Calculated properties

hydroxylated wurtzite ZnO(0001) (5.6 bridging OH/nm²), C atom (bonded to 2 H, C and S) of intact adsorbed EtSH, 0.92 nm⁻² coverage / r2SCAN on r2SCAN+rVV10 geometries (remark: the slab has an unscreened polarization field; at best metastable, as a reacted form is lower; a bond of the surface opens) / Bader charge on C in the ground state -0.11 e / Bader charge on core-ionised C, counting the hole's positive charge -1.09 e / Bader electrons gained by the adsorbate upon core-hole creation (overestimates the charge transfer) 0.20
β-Si₃N₄(0001) surface with 6.0 NH₂ and 6.0 NH groups per nm², C atom (in a molecule with no bond to the surface; bonded to 2 C and 2 Co) of intact adsorbed dicobalt hexacarbonyl tert-butylacetylene, 0.67 nm⁻² coverage / r2SCAN on r2SCAN+rVV10 geometries (remark: less sure, as electrons probably drifted into a level that the hole pulls down) / Bader charge on core-ionised C, counting the hole's positive charge -1.20 e / Bader electrons gained by the adsorbate upon core-hole creation (overestimates the charge transfer) 0.06
ZrO₂(1̄11) (monoclinic, clean surface), C atom (bonded to O and W, and to O of the surface) of intact adsorbed W(CO)6, 0.75 nm⁻² coverage / r2SCAN on r2SCAN+rVV10 geometries / Bader charge on C in the ground state 1.22 e
(0001) face of hexagonal-phase La₂O₃ after hydroxylation, with OH at an areal density of 10.0 nm⁻², C atom (bonded to H and 2 C; one of 3 alike) of intact adsorbed pyridine, 0.83 nm⁻² coverage / r2SCAN on r2SCAN+rVV10 geometries (remark: one of several forms of this termination; the surface is metastable, as it has a lower form; a little less sure, as it converged slowly) / Bader charge on core-ionised C, counting the hole's positive charge -1.22 e / Bader electrons gained by the adsorbate upon core-hole creation (overestimates the charge transfer) 0.13
HfO₂(1̄11) (monoclinic, clean surface), C atom (bonded to 2 H and 2 C) of intact adsorbed EtCOOH, 0.76 nm⁻² coverage / r2SCAN on r2SCAN+rVV10 geometries (remark: at best metastable, as a reacted form is lower; a bond of the surface opens) / Bader charge on C in the ground state 0.11 e / Bader charge on core-ionised C, counting the hole's positive charge -1.05 e / Bader electrons gained by the adsorbate upon core-hole creation (overestimates the charge transfer) 0.21
adsorbate-free Ru(0001), C atom (bonded to 2 H, O and C; one of 3 alike) of intact adsorbed (3-aminopropyl)triethoxysilane, 0.63 nm⁻² coverage / r2SCAN on r2SCAN+rVV10 geometries / Bader charge on C in the ground state 0.48 e / Bader charge on core-ionised C, counting the hole's positive charge -0.59 e / Bader electrons gained by the adsorbate upon core-hole creation (overestimates the charge transfer) 0.48 / peak-to-peak variation of the initial-state carbon 1s shift among like atoms 0.50 eV
hydroxylated alpha-phase Al₂O₃ (0001) with 15.3 × 10¹⁴ bridging OH groups per cm², C atom (bonded to 3 H and N; one of 6 alike) of intact adsorbed In(NMe2)3, 0.73 nm⁻² coverage / r2SCAN on r2SCAN+rVV10 geometries / Bader charge on C in the ground state 0.37 e / Bader charge on core-ionised C, counting the hole's positive charge -0.77 e / Bader electrons gained by the adsorbate upon core-hole creation (overestimates the charge transfer) 0.10 / peak-to-peak variation of the initial-state carbon 1s shift among like atoms 0.21 eV
adsorbate-free Mo(110), C atom (in C3H11AlN; bonded to 3 H and N; one of 3 alike) of reacted AlH3(NMe3) (split into C3H11AlN (on Mo) and H (on Mo)), 0.89 nm⁻² coverage / r2SCAN on r2SCAN+rVV10 geometries (remark: other products may be lower; the hole is probably overscreened in this small cell; a charge-transfer final state, so the main line may lie higher) / Bader charge on core-ionised C, counting the hole's positive charge -0.83 e / Bader electrons gained by the adsorbate upon core-hole creation (overestimates the charge transfer) 0.74
bare Cu(111), C atom (bonded to H and 2 C) of intact adsorbed 2,2,6,6-tetramethyl-3,5-heptanedione (enol), coverage 0.67 per nm² / r2SCAN on r2SCAN+rVV10 geometries / Bader charge on C in the ground state 0.06 e / Bader charge on core-ionised C, counting the hole's positive charge -1.28 e / Bader electrons gained by the adsorbate upon core-hole creation (overestimates the charge transfer) 0.62
adsorbate-free 4H-SiC(112̄0) surface, C atom (bonded to 3 H and O) of intact adsorbed MeOH, 0.93 nm⁻² coverage / r2SCAN on r2SCAN+rVV10 geometries (remark: at best metastable, as a reacted form is lower) / Bader charge on C in the ground state 0.36 e
H/Ge(100)-(2×1) (1 ML, one H per dimer atom), C atom (in C2H6Ga; bonded to 3 H and Ga; one of 2 alike) of reacted GaMe3 (split into C2H6Ga (on Ge) and CH3 (on Ge)), 0.78 nm⁻² coverage / r2SCAN on r2SCAN+rVV10 geometries (remark: other products may be lower) / Bader charge on C in the ground state -0.40 e / Bader charge on core-ionised C, counting the hole's positive charge -1.24 e / Bader electrons gained by the adsorbate upon core-hole creation (overestimates the charge transfer) 0.35
bare C54-phase TiSi₂(001), C atom (bonded to 3 H and C; one of 8 alike) of intact adsorbed Ta(NtBu)(NEt2)3, 0.64 nm⁻² coverage / r2SCAN on r2SCAN+rVV10 geometries (remark: the thin slab distorts; the surface is metastable, as it has a lower form; partly dissociated, with a bond stretched by over 18%; at best metastable, as a reacted form is lower; a bond of the surface opens) / Bader charge on C in the ground state -0.04 e / peak-to-peak variation of the initial-state carbon 1s shift among like atoms 0.52 eV
dried amorphous SiO₂ surface with strained, exposed Si and a free OH density of 1.4 nm⁻², C atom (bonded to H, 2 C and Hf; one of 10 alike) of intact adsorbed HfCp2Me2, 0.69 nm⁻² coverage / r2SCAN on r2SCAN+rVV10 geometries (remark: one small patch, and a learned potential made the glass; the surface is metastable, as it has a lower form; partly dissociated, with a bond stretched by over 18%; at best metastable, as a reacted form is lower) / Bader charge on C in the ground state -0.23 e / Bader charge on core-ionised C, counting the hole's positive charge -1.29 e / Bader electrons gained by the adsorbate upon core-hole creation (overestimates the charge transfer) 0.07 / peak-to-peak variation of the initial-state carbon 1s shift among like atoms 0.37 eV